Simulation summary

ZrTi2TaVN5 [Imm2] | SCAN (remark: doubtful: it includes the strain energy of another functional's geometry) | mixing enthalpy with respect to Immm ZrTi2V2N5 and Immm ZrTi2Ta2N5: -47.31 meV atom⁻¹